DFT results

[r2SCAN] Fe₂Si₃ in No. 116: volume = 11.7 Å³ per atom
[r2SCAN] CsZnAcF₆ in No. 74: mean Bader basin volume (Cs) = 36.0 Å³, mean Bader basin volume (Zn) = 9.0 Å³, mean Bader basin volume (Ac) = 21.9 Å³, mean Bader basin volume (F) = 15.9 Å³
[r2SCAN] Ca5AgGa4 in P4/mmm (remark: metallic, and in good metals electrons carry most of the heat): bulk over shear modulus = 1.53, longitudinal sound speed = 4.43 km/s, transverse sound speed = 2.62 km/s, mean sound speed = 2.90 km/s, Debye temperature = 298 K, minimum lattice thermal conductivity = 0.64 W/(m K)
[r2SCAN] Y2ScAs2 in P4/mbm: mean Bader basin volume (Y) = 16.7 Å³, mean Bader basin volume (Sc) = 19.4 Å³, mean Bader basin volume (As) = 30.5 Å³